zinc blende GeSi, B-for-Ge substitution, ordered cell, defect charge -1 by DFT-HSE06 → distance between B and its 4 nearest Si neighbours 2.10 Å, spring constant along the B–Si axis for each of the 4 nearest Si atoms 6.1 eV/Å²